DFT results

compound & space group & case & method & remark & minimum Mn–O interatomic distance in charge state +2 [angstrom] & off-centre displacement of the Mn atom at charge +2 [angstrom] & minimum Mn–O interatomic distance in charge state 0 [angstrom] & off-centre displacement of the Mn atom at charge 0 [angstrom] & minimum Mn–O interatomic distance in charge state -1 [angstrom] & off-centre displacement of the Mn atom at charge -1 [angstrom] \\
\hline
hafnia (HfO2) & P4_2/nmc & Mn-on-Hf substitution (Mn_Hf) & DD-RSH-CAM & this charge state isn't settled & 1.70 & 0.50 & 1.86 & 0.39 & 1.90 & 0.32 \\